Simulation summary

orthorhombic AuCaSrZn (Amm2, No. 38), (010) surface, 6.5-Å-thick slab; PBEsol; work function: 3.2 eV
hexagonal NiP₂Zr₂ (P6₃/mmc, No. 194), (101̄0) surface, 13.0-Å-thick slab; LDA; work function: 3.6 eV
tetragonal Ag₄HfSc (P4/mmm, No. 123), (110) surface, 9.9-Å-thick slab; PBEsol; work function: 4.4 eV
rhombohedral Nb₃Ta₄ (R3̄m, No. 166), (0001) surface, 13.2-Å-thick slab; r2SCAN+SOC; work function: 3.9 eV
orthorhombic NbO₄V (Cmm2, No. 35), (010) surface, 10.0-Å-thick slab; optB88-vdW; work function: 5.0 eV
Co₂Ir₂Ru, (0001)-cut slab, film thickness ~10 Å, plane indexed on the ordered lattice, Cu replacing the outermost Ir atoms; BEEF-vdW; work function: 4.7 eV
tetragonal H₅NiSr₂ (I4mm, No. 107), (100) surface, 7.8-Å-thick slab; r2SCAN+rVV10; work function: 2.4 eV
tetragonal MnSb₂Sr (P4/nmm, No. 129), (101) surface, 8.1-Å-thick slab; LDA (remark: not the ground state); work function: 3.6 eV
orthorhombic AlPt₂Sc₃ (Immm, No. 71), (100) surface, 5.3-Å-thick slab; r²SCAN; work function: 3.5 eV
tetragonal AlZn₃ (P4/mmm, No. 123), (110) surface, 7.8-Å-thick slab; LDA (remark: doubtful); work function: 4.7 eV
PrCu9Cd2 (P4/mbm), (100) surface, 8.3 Å film; vdW-DF2; work function: 4.7 eV
orthorhombic IrO₄W (Cmmm, No. 65), (010) surface, 6.7-Å-thick slab; r²SCAN; work function: 5.4 eV
rhombohedral NbSe₈Zr₃ (R3̄m, No. 166), 2D slab, number of layers: 1; rev-vdW-DF2 (remark: doubtful); work function: 5.3 eV
tetragonal IrMnTi₄ (P4/mmm, No. 123), (110) surface, 8.5-Å-thick slab; PBEsol; work function: 4.3 eV
trigonal Co₃Ni₂Rh (P3m1, No. 156), (112̄0) surface, 5.1-Å-thick slab; HSE06 (remark: doubtful: the run may have ended in a false, metastable or unconverged electronic or spin state); work function: 4.3 eV
monoclinic Ag₂Al₆Ga (C2/m, No. 12), (100) surface, 8.5-Å-thick slab; r²SCAN; work function: 4.1 eV
monoclinic AsPd₂Se (P2₁/c, No. 14), (001) surface, 11.4-Å-thick slab; AM05; work function: 4.8 eV
tetragonal CrZn₄ (I4/m, No. 87), (110) surface, 8.4-Å-thick slab; HSE12s; work function: 4.0 eV
orthorhombic CaNiSi₂ (Cmcm, No. 63), (001) surface, 5.8-Å-thick slab; LDA; work function: 3.9 eV
rhombohedral MnS₂ (R3̄m, No. 166), 2D slab, number of layers: 1; vdW-DF2; work function: 6.2 eV
TiNbC (R3m), (11-20) surface, 7.7 Å film; WC; work function: 3.3 eV
La3Pd2NiSn3 (P-62m), (10-10) surface, 13.1 Å film; HSE06; work function: 2.7 eV
monoclinic Ga₂Pd₆Sc (C2/m, No. 12), (010) surface, 6.7-Å-thick slab; PBEsol; work function: 4.5 eV
monoclinic Ag₃Au₂ (C2/m, No. 12), (001) surface, 9.1-Å-thick slab; vdW-DF-cx; work function: 4.3 eV
CaAu2GaAl, (100) film, about 8 Å thick, with In for the outermost Al; PBEsol; work function: 4.0 eV
Au4Ag (C2/m), (110) surface, 10.3 Å film; HSE06; work function: 4.7 eV
tetragonal In₅SrY₄ (P4/mmm, No. 123), (101) surface, 11.1-Å-thick slab; PBEsol; work function: 3.4 eV
tetragonal Au₂RhSc₃ (P4/mmm, No. 123), (110) surface, 9.3-Å-thick slab; PBEsol; work function: 3.7 eV
V10Mo (C2/m), (001) surface, 16.8 Å film; r²SCAN; work function: 3.9 eV
Pt₂SnY, (101̄0)-cut slab, approximately 12 Å thick, with Ni on the outermost Pt sites; r²SCAN; work function: 3.4 eV
Hf2TaSe6, neutral Hf vacancy in a sheet, 27-atom cell; vdW-DF-cx (remark: doubtful); work function: 5.7 eV
hexagonal AsC₂Hf₄Sb (P6̄m2, No. 187), (112̄0) surface, 8.4-Å-thick slab; r2SCAN+D3(BJ)-ATM; work function: 3.9 eV